DFT results

Calculations on a W atom (in a molecule with no bond to the surface; bonded to 4 N) of intact adsorbed W(NtBu)2(NMe2)2 on low-cristobalite SiO2 (101) facet terminated by single silanols at 4.9/nm² (adsorbed at a surface density of 0.61 × 10¹⁴ per cm²) with r²SCAN ΔSCF on r²SCAN+rVV10 geometries (remark: its lab check passed, but had no case like this; its calibration, in a metal, may not carry over; less sure for a transition metal in a compound) yield a core-level W 4f7/2 binding energy (from the vacuum level of the adsorbate-free surface, calibrated to one measured line) of 38.75 eV. With ωB97M-V/SMD//B3LYP-D4 with no outer waters, we obtain for the aqueous conversion of [MoO(HPO4)(H2O)4] (distorted octahedral, singlet, ligand bound by 1 phosphoryl O, protonated at phosphoryl O) to [Mo(H2PO4)(OH)3(H2O)2] (octahedral, triplet, ligand bound by 1 phosphoryl O, protonated at phosphoryl O ×2) (balanced by liquid water; ligand, in any protonation state: phosphate) (remark: not checked against measurements) a standard Gibbs energy change at 25 °C of -5.6 kJ/mol. With RPBE, we obtain for substitutional In on Cu sites at the (112)[1-10] symmetric tilt grain boundary of θ-phase CuAl2 (1 solute atom per 0.83 nm²) (remark: not checked against measurements) a segregation energy from a substitutional site in bulk CuAl2 (negative if bound) (most stable site) of -0.48 eV. With PBEsol ΔSCF on r²SCAN geometries, we obtain for a defect pair of a Cl dopant on a S site and a Na dopant on a Zn site in zinc blende ZnS (charge 0, atom: S with 3 Zn at 2.28 Å and 1 Na at 2.56 Å, 2.6 Å from the defect) (remark: such values missed their lab check, which had only other elements) a core-level S 2p binding-energy shift (relative to the perfect crystal) of -0.62 eV. Calculations on an O atom (neighbours Zn at 1.92 Å (which has 4 O), Zn at 1.92 Å (4 O), Zn at 1.96 Å (4 O), In at 2.15 Å (6 O); 2.64 Å from the defect) at an O vacancy (charge +2; the missing O was bonded to 1 Ga and 2 Zn; nearest metals Zn at 2.3 Å, Zn at 2.4 Å, Ga at 2.5 Å, Zn at 2.9 Å and Ga at 3.0 Å) in amorphous oxide with a metal composition of In:Ga:Zn = 1:3:6 (broadening width 1 eV, energies corrected to reproduce the experimental peak in ZnO) with LAK with a full core hole on r²SCAN geometries (remark: such values missed their lab check; a learned potential made the glass) yield an onset of the O K-edge absorption (where the cross-section reaches 0.25 Mb) of 532.03 eV, a centroid of the O K-edge absorption (over 528 to 548 eV) of 538.62 eV, a peak energy of the O K-edge absorption (1st of 3 peaks) of 533.2 eV, a peak energy of the O K-edge absorption (2nd of 3 peaks) of 536.3 eV and a peak energy of the O K-edge absorption (3rd of 3 peaks) of 539.2 eV. Calculations on La on Ca's site next to interstitial H in CaF2 (space group Fm-3m) (charge 0, C4v symmetry, local vibrational mode: the 2nd highest of 2, 2-fold degenerate) with r²SCAN yield a share of the mode's kinetic energy (on the defect's H) of 0.95. With HSE06 band edges on the r²SCAN+rVV10 line-up, we obtain for a ferroelectric Pca2_1 Hf0.5Zr0.5O2(111) film sandwiched between Ru(0001) electrodes under short-circuit conditions (6 cation planes thick, ordered alloy, hcp Ru strained to fit the film, abrupt single-domain model, polarization counted from cubic fluorite, with Zr in place of all the outermost cations at its top interface, polarized toward the top interface) (remark: this method missed its lab check) an electron barrier (interface that the polarization points away from) of 2.25 eV, an electron barrier (interface that the polarization points toward) of 2.52 eV, a hole barrier (interface that the polarization points away from) of 3.49 eV and a hole barrier (interface that the polarization points toward) of 3.22 eV. With one-shot HSE06 on r²SCAN+rVV10 orbitals and geometries, we obtain for a Pca2_1 Hf0.5Zr0.5O2 (001) slab in vacuum (6 cation layers) (polar axis c, Hf and Zr in alternate planes, 1×2 cell, with 2 × (OH⁻ added on the positive face and H⁺ added on the negative face), doped with 1 Ta for Hf and 1 N for O per 53 Å² cell, dopants in the middle layers) (remark: not checked against measurements) a solution energy (taking up monoclinic TaON and giving off monoclinic HfO2) of 0.510 eV per Ta. Calculations on the product complex of the gas-phase ligand exchange In(C2H5)Cl2 + Zn(C2H5)2 → In(C2H5)2Cl + Zn(C2H5)Cl (singlet) with ωB97X-D3(BJ) yield an entropy at 298 K and 1 bar relative to the separated reactants of -184.0 J/(mol K), a Cl-Zn distance (additional bond between the two reactants) of 2.33 Å, a Cl-Zn Mayer bond order (additional bond between the two reactants) of 0.57 and a total Hirshfeld charge on the first reactant's atoms of -0.08 e. Calculations on an O atom (bonded to 1 In and 2 Ga; 3.29 Å from the defect) at an O vacancy holding two H (charge +2; as one H on metal and a hydroxyl; the missing O was bonded to 1 In and 2 Ga; nearest metals Ga at 1.8 Å, In at 2.2 Å, Ga at 2.5 Å, Ga at 3.4 Å and Ga at 3.8 Å) in amorphous oxide with a metal composition of In:Ga:Zn = 2:3:1 with LAK on r²SCAN geometries (remark: such values missed their lab check; a learned potential made the glass) yield a quadrupole coupling C_Q of ¹⁷O of 4.63 MHz. Calculations on substitutional C on the P site at the P core of a Lomer dislocation in gallium phosphide (space group F-43m) (Burgers vector 1/2⟨110⟩, line along ⟨110⟩, glide plane (001), core structure: 5/7 ring, one defect per 15.4 Å of line) with r²SCAN (remark: this method missed its lab check in Si; includes the potential of a charged line, which depends on the cell; the crystal between the cell's cores is strongly sheared) yield a binding energy to the dislocation (positive if they attract, charge -1) of 1.30 eV. With r²SCAN, we obtain for a Zn atom (bonded to 4 O and 1 H; to 4 O without the defect; 1.87 Å from the defect) at an O vacancy holding two H (charge 0; as two H on metals; the missing O was bonded to 2 In and 2 Zn; nearest metals In at 2.2 Å, In at 2.2 Å, Zn at 2.4 Å, Zn at 3.1 Å and Zn at 3.1 Å) in amorphous oxide with a metal composition of In:Ga:Zn = 2:1:3 (remark: not checked against measurements; a learned potential made the glass; with the core hole its sign may differ) an initial-state Zn 1s binding-energy shift (relative to its element's mean in the defect-free film) of 0.05 eV and an initial-state Zn 1s binding-energy shift (relative to the same atom without the defect) of 0.13 eV. With r²SCAN+rVV10 on rev-vdW-DF2 geometries, we obtain for an ordered monolayer of the carboxylic acid C3H6O2 (R-COOH → RCOO* + ½ H2, R = ethyl) on unmodified silver (111) (Γ = 4.63 molecules nm⁻², 1/cell) (remark: this kind of calculation missed its lab check; such changes were mostly too negative) a change in work function on coating of -0.07 eV. With HSE06 on r²SCAN geometries, we obtain for an In atom (bonded to 5 O at 2.10 to 2.23 Å) in amorphous In-Zn-O with In:Zn = 2:1 (melt-quench model no. 8, without defects) (remark: such values missed their lab check, which had only other elements; a learned potential made the glass) a quadrupole coupling C_Q of ¹¹⁵In of 295 MHz. Calculations on (100) cleavage with Mn replacing Mo atoms at the fracture plane in molybdenum (space group Im-3m) (2.52 Mn atoms/nm² (1 per 4 primitive surface cells), charge-neutral supercell, cleaved between atomic layers 1.58 Å apart, Mn on the relaxed cleavage surface) with r²SCAN (remark: r2SCAN probably overstates the clean faces' magnetism) yield a Bader charge of Mn of 0.24 e, a shortest Mn-Mo distance of 2.767 Å, a height of Mn above the outermost host atom of 0.26 Å and a magnetic moment of Mn of 3.98 μB. With r²SCAN, we obtain for an O atom (bonded to 2 Ga and 2 Zn; 3.53 Å from the defect) at an O vacancy holding one H (charge -1; as H on metal; the missing O was bonded to 1 Ga and 3 Zn; nearest metals Zn at 1.3 Å, Ga at 1.7 Å, Zn at 2.0 Å, Zn at 2.1 Å and Zn at 3.2 Å) in amorphous Ga-Zn oxide (Ga:Zn = 1:2) (remark: such values missed their lab check; a learned potential made the glass; it may ionize in a larger cell; metals trap two of the electrons, and in HSE06 such forms are almost never as stable as charge +1) a quadrupole coupling C_Q of ¹⁷O of 4.23 MHz and a field-gradient asymmetry η of 0.09. With HSE06, we obtain for a defect pair of a Ti dopant on a Ga site and the O vacancy in monoclinic gallium oxide (Ga site: 6-fold O coordination, mean distance 2.00 Å, O site: 3-fold Ga coordination, mean distance 1.87 Å, net moment 1 μB (q = +2) and 0 μB (q = +1), metastable geometry for q = +2) (remark: one charge is never the lowest (negative U); the pair isn't bound at some charges; such barriers missed their lab check, and real ones can be far lower) a Marcus capture barrier (electron capture at charge +2) of 0.28 eV. Calculations on the 6-cation-layer unsupported (101) slab of anatase TiO2 (space group I41/amd) (2×1 lateral cell (39 Å²), no adsorbates, 1 substitutional Zn at Ti sites and 1 V_O, dopants in the subsurface cation layer) with one-shot HSE06 on r²SCAN+rVV10 orbitals and geometries (remark: the same calculation in r2SCAN+rVV10 missed its lab check) yield a segregation energy from the film's middle (negative if favorable) of -0.184 eV per Zn. With DD-PBE0 on HSE06 geometries, we obtain for La on Hf's site next to interstitial H in HfZrO4 (space group Pc) (polar orthorhombic phase, Hf and Zr in alternate (001) planes, charge +1, spin 1/2, about C1 symmetry, nucleus: Zr with 7 O at 2.01 to 2.35 Å, 2.11 Å from the atom with the most spin) (remark: a lower, rearranged state exists; the isotropic part lacks core polarization) an axial ⁹¹Zr hyperfine coupling b (A∥ = a + 2b) of 0.84 MHz. Calculations on Ge-Se bond oxidation in an aqueous medium with H2O2 as the oxidizing agent (GeSe represented by a GeH2(OH)-SeGeH3 cluster) (1 M etchant, +3 explicit H2O, multi-step oxidation) with ωB97M-V/C-PCM//B3LYP-D4 (remark: this method missed its lab check; the change with temperature is unreliable; B3LYP-D4 and ωB97M-V disagree, so the saddle may be misplaced; probably too high, as this functional overestimates saddles with a long O-O bond) yield a log10 of the Eyring rate per bond in s⁻¹ (80 °C, 1 mol/L of etchant) of -9.7. With transition-state theory on r²SCAN+rVV10, we obtain for the reaction O-H* + GaEt3 → O-GaEt2* + C2H6 (first ligand exchange) on non-crystalline InGaZnO4 bearing 6.9 surface OH groups per nm² (in-plane supercell area of 1.16 nm²) (remark: this method missed its lab check on barriers; one patch of a glass that a learned potential made) a log10 of the rate constant of crossing the barrier in s⁻¹ (from the adsorbed state, 100 °C) of 5.7, a log10 of the rate constant of crossing the barrier in s⁻¹ (from the adsorbed state, 200 °C) of 7.2, a log10 of the rate constant of crossing the barrier in s⁻¹ (from the adsorbed state, 300 °C) of 8.1 and a log10 of the rate constant of crossing the barrier in s⁻¹ (from the adsorbed state, 400 °C) of 8.7. With rev-vdW-DF2, we obtain for SiCl3 adsorbed on Ni-terminated δ-Ni2Si(100) (axes b < a < c) precovered with 5.7 SiCl per nm² (in-plane cell area 1.05 nm²) (remark: the layer rearranges into a higher form than its reference, and a lower one may exist) a shortest bond from adsorbate Cl to surface Ni of 2.27 Å, a shortest bond from adsorbate Si to surface Ni of 2.29 Å and a longest Cl-Si bond length within the adsorbate of 2.21 Å. Calculations on one S atom on free-standing monolayer 1H-WSe2 with one Se vacancy in the upper face with transition-state theory on r²SCAN+rVV10 (remark: not checked against measurements; bonds of the sheet break open; the atom probably desorbs more easily than it passes; rough, by a factor of ten or more; no tunnelling) yield a log10 of the rate of crossing the barrier through the sheet in s⁻¹ (from where it lands from above, 25 °C) of -108.6, a log10 of the prefactor for crossing the barrier through the sheet in s⁻¹ (from where it lands from above, 25 °C) of 13.1, a log10 of the rate of crossing the barrier through the sheet in s⁻¹ (from where it lands from above, 400 °C) of -40.8 and a log10 of the prefactor for crossing the barrier through the sheet in s⁻¹ (from where it lands from above, 400 °C) of 13.1. Calculations on a surface Hf atom (bonded to 5 O, and to F of the adsorbate; 4.0 Å below the adsorbate-free surface's top heavy atom) beside reacted XeF2 (split into Xe (with no bond to the surface) and 2 × F (on Hf)) on non-crystalline HfO2 carrying 6.7 fluorine atoms per nm² of surface (adsorbed at a surface density of 0.84 × 10¹⁴ per cm²) with HSE06 ΔSCF on r²SCAN+rVV10 geometries (remark: its lab check passed, but had no case like this; one small patch, and a learned potential made the glass; the surface is metastable, as it has a lower form; its calibration, in a metal, may not carry over; other products may be lower; less sure for a transition metal in a compound) yield a core-level Hf 4f7/2 binding energy (from the vacuum level of the adsorbate-free surface, calibrated to one measured line) of 22.31 eV.